crystal  symmetry  case  theory  remark  energy relative to the Pm-3m order [meV/atom]
Ge5As3  P4/mmm, #123  P4/mmm ordered phase, 42% dissimilar pairs  r²SCAN  doubtful: it includes the strain energy of another functional's geometry  39.14